DFT results

Compound  Case  Theory  Remark  Result
the gas-phase dissociative ionization e⁻ + SiOF2 → SiF2⁺ + O + 2 e⁻  -  r2SCAN-D4//ωB97X-D3(BJ)  not checked against measurements  E_th (thermochemical, 0 K) 15.86 eV
Mn at the Mo(110)/TaN(0001) coincidence interface with Ta-terminated WC-type TaN  one solute atom per 1.05 nm², matched at 15:14 surface cells, rotated by 0.4°, TaN strained by 1.4% and -0.7%  DFT (PBEsol)  not checked against measurements; an idealized interface, with no sites tried inside the TaN  minimum segregation energy over all sites, relative to a substitutional site in bulk Mo (negative if bound) -0.15 eV